Computed values

HSE06 hybrid DFT predicts that vacant N site near the boundary between SiO$_{2}$ and GaN(1-100) (4.4 Å into the GaN from interface 1, at a site bonded to 4 Ga) (remark: one site in one model) has a net spin moment (charge state -1) of 0.00 μB and a shortest distance across the vacancy, Ga-Ga (charge state -1) of 2.66 Å. r2SCAN meta-GGA predicts that a Zn atom (bonded to 4 O and 1 H; to 5 O without the defect; 1.93 Å from the defect) at interstitial H (charge -1; as H on metal; nearest metals Zn at 1.7 Å, Zn at 1.9 Å, In at 2.3 Å, Zn at 2.5 Å and Zn at 3.1 Å) in amorphous 5:1:6 indium-gallium-zinc oxide (remark: not checked against measurements; a learned potential made the glass; usually not the lowest form at this charge; includes a lasting rearrangement of the glass; without the cell's charged background, about 0.2 eV higher per unit of positive charge; with the core hole its sign may differ) has an initial-state Zn 1s binding-energy shift (relative to its element's mean in the defect-free film) of 0.67 eV and an initial-state Zn 1s binding-energy shift (relative to the same atom without the defect) of 0.60 eV. r2SCAN molecular dynamics predicts that a PKA on the W sublattice of tungsten disulfide (2H polytype, bonded to 6 S, 150-atom cell at 0 K, at r2SCAN+rVV10's lattice, kicked along [1 -0.71 -0.29 -0.73], 24° from pointing at a bonded neighbour, on a line that passes 1.0 Å from the S atom 2.2 Å ahead) (remark: not checked against measurements; from the kinematics of one head-on collision with a free atom) has a minimum H ion energy to give the threshold recoil (for any lasting damage) of 830 eV, a minimum He ion energy to give the threshold recoil (for any lasting damage) of 216 eV, a minimum B ion energy to give the threshold recoil (for any lasting damage) of 85.8 eV, a minimum F ion energy to give the threshold recoil (for any lasting damage) of 53.0 eV, a minimum Ar ion energy to give the threshold recoil (for any lasting damage) of 30.7 eV and a minimum As ion energy to give the threshold recoil (for any lasting damage) of 21.9 eV. rev-vdW-DF2 predicts that the reaction AlH(N(CH3)2)* → Al(N(CH3)2)* + H* on Al/Cu-terminated η2-CuAl(001) (axes b < c < a) has a Al-H distance in the transition state (breaking bond) of 2.58 Å, a magnitude of the transition state's imaginary frequency (rigid slab) of 425 cm-1, a net Bader charge on the adsorbate in the transition state of -0.49 e and a zero-point correction to the forward barrier of -0.05 eV. r2SCAN on HSE06 geometries gives Ge on Al's site next to O on N's site in wurtzite AlN (P63mc) (charge -1, spin 1/2, about C1 symmetry, nucleus: Al with 1 O at 1.84 Å and 3 N at 1.90 to 1.96 Å, 2.77 Å from the atom with the most spin) (remark: this charge is never the stable one) a net spin on the atom (in its Voronoi cell) of 0.121 electrons. rev-vdW-DF2 gives the reaction SiClI2* → SiI2* + Cl* on Si-terminated Mo5Si3(110) (remark: this method missed its lab check) an activation barrier from the adsorbed reactant of 0.57 eV. HSE06-D3(BJ)//r2SCAN+rVV10 gives the etch reaction MgO(s) + 2 HCl(g) + 2 N2H4(g) → MgCl2(N2H4)2(g) + H2O(g) of bulk crystalline MgO (Fm-3m) (remark: only r2SCAN+rVV10 has a lab check's verdict) an overall reaction energy per atom removed of -1.02 eV. r2SCAN meta-GGA predicts that W diffusion via vacancies in niobium disilicide (P6$_{2}$22) (on Nb's site, paired with a vacancy of Nb) (remark: this method missed its lab check) has an activation energy of diffusion at a fixed vacancy concentration of 5.26 eV. ωB97M-V//ωB97X-D3(BJ) predicts that LaCl$_{2}$(NiPr$_{2}$) → LaCl$_{2}$ + NiPr$_{2}$ (gas phase) (remark: not checked against measurements) has a bond dissociation energy at 0 K of 3.88 eV. ωB97M-V/SMD//B3LYP-D4 predicts that HCl-mediated Ga–As bond scission in the GaAs model cluster Ga(OH)$_{2}$(H$_{2}$O)-AsH$_{2}$ in water (3 further explicit waters, etchant at 1 mol/L, its parts already together, an alternative to the lowest path found, direct path with no adduct) (remark: this method missed its lab check; the metal has fewer neighbors than in many solids, so may react far more easily than its film; the metal may hold too few waters; ωB97M-V's barriers on metals are below measured ones) has a Gibbs energy barrier at 25 °C (largest rise from the reactants or any minimum reached first) of 90.6 kJ/mol. r2SCAN meta-GGA gives Au diffusing interstitially in iridium oxide (P4$_{2}$/mnm) (remark: not checked against measurements; a structure wasn't relaxed in its final electronic state) a migration barrier (along [001]) of 0.07 eV, a migration barrier (in all three dimensions) of 2.04 eV and a solution energy at the highest saddle (against bulk Au) of 7.27 eV. DFT (PBEsol) predicts that Bi_3 cluster supported on a MoSe$_{2}$ monolayer (lowest form found, unreacted with the surface) (remark: the same calculation in r2SCAN+rVV10 missed its lab check) has a binding energy per atom against isolated adatoms (positive if bound) of 1.68 eV, an energy to detach one atom as an isolated adatom of 2.41 eV and a binding energy per atom against free atoms (positive if bound) of 2.03 eV. r2SCAN+rVV10 predicts that a shorted capacitor of wurtzite Al0.67Sc0.33N (0001) between Ti-ended TiN(111) electrodes (8 cation planes thick, ordered alloy with zigzag chains of the rarer cation, rock-salt TiN strained to fit the film, single domain, with Ga in place of all the outermost cations at its top interface, polarized toward the top interface) (remark: not checked against measurements; the electrode is strained by up to 5.6%; an interface reacted) has an out-of-plane electric field in the film (negative if it opposes the polarization) of 0.6 MV/cm. DFT (PBEsol) predicts that a step kink (step edge ∥ [011]) on the (100) surface of rhodium (Fm-3m) (unreconstructed, from the vicinal (11 -2 1) surface with kinks 8.0 Å apart and terraces 9.8 Å wide, for the Rh atom with 9 neighbours within 3.20 Å) has an outward displacement from the bulk site (normal to the vicinal surface) of 0.00 Å, a mean change in its bond lengths from the bulk of -0.6 % and a centre of its occupied d states (relative to the Fermi level) of -2.57 eV. HSE06 hybrid DFT gives $\mathrm{Cd_{Si}}$ in quartz (silica) (P3$_{2}$21) (charge +1, spin 3/2, about C1 symmetry, nucleus: Si with 4 O at 1.59 to 1.67 Å, 4.01 Å from the atom with the most spin) (remark: a lower, rearranged state exists; the isotropic part lacks core polarization) an isotropic ²⁹Si hyperfine coupling a of 12.5 MHz and an axial ²⁹Si hyperfine coupling b (A∥ = a + 2b) of -0.37 MHz. RPBE//rev-vdW-DF2 gives Ir–ring bond cleavage in adsorbed Ir(cyclo[CH$_{2}$CH$_{2}$CHCHCH$_{2}$CHCHCH]) on Ir(100), giving Ir* and cyclo[CH$_{2}$CH$_{2}$CHCHCH$_{2}$CHCHCH]* (remark: DFT didn't follow the whole path) an activation barrier from the adsorbed reactant of 1.43 eV.